Crystal & System & Theory & Remark & log10 of the forward rate constant (s⁻¹) at 25 °C, starting from the adsorbed reactant & log10 of the forward rate constant (s⁻¹) at 250 °C, starting from the adsorbed reactant & log10 of the forward rate constant (s⁻¹) at 600 °C, starting from the adsorbed reactant \\
\hline
a-SiO2 surface with OH coverage of 4.1 nm⁻² & etch step (*O)Si(OH)3 + H2O(g) + NH3(g) → *OH + NH3(g) + Si(OH)4(g) (H2O breaking the last Si-O back bond, with NH3 as the proton's relay; once the site has reacted with 2 H2O), at the Si that starts bonded to O at 1.60, O at 1.61, O at 1.63 and O at 1.64 Å, whose 1.63 Å bond breaks, 1.45 nm² cell & transition-state theory on HSE06-D3(BJ)//r²SCAN+rVV10 with a CCSD(T) cluster correction & r2SCAN+rVV10 missed its lab check on barriers; a higher saddle may lie on the way; one patch of a glass that a learned potential made; one site of one small amorphous model; the products lie above the transition state; the reference surface relaxed to a lower form; the surface is metastable, as it has a lower form & -11.3 & -1.3 & 4.1 \\